First-principles data

Compound	Case	Functional	Remark	Result
(0001) face of low quartz (α-SiO₂), terminated by geminal silanols at 9.7 per nm²	Cl atom (bonded to Hf; one of 4 alike) of intact adsorbed HfCl4, coverage 0.70 per nm²	PBEsol ΔSCF on r2SCAN+rVV10 geometries	not checked against measurements	core-level Cl 2p3/2 binding-energy shift (relative to Cl bonded to Hf in gaseous HfCl4) -1.94 eV
bare (1̄11) surface of monoclinic HfO₂	Cl atom (in Cl3Hf; bonded to Hf, and to Hf of the surface; one of 2 alike) of the adsorbed product of the step HfCl4 → HfCl3* + Cl*, coverage 0.76 per nm²	HSE06 ΔSCF on r2SCAN+rVV10 geometries	not checked against measurements; the product may have lower forms	core-level Cl 2p3/2 binding-energy shift (relative to Cl bonded to Hf in gaseous HfCl4) -2.17 eV
bare Ru(0001)	Cl atom (bonded to 3 Ru of the surface; one of 2 alike) of reacted Cl2 (split into 2 × Cl (on Ru)), coverage 0.99 per nm²	PBEsol ΔSCF on r2SCAN+rVV10 geometries	not checked against measurements; other products may be lower	core-level Cl 2p3/2 binding-energy shift (relative to Cl bonded to Cl in gaseous Cl2, after adding the adsorbate-free surface's work function) -3.78 eV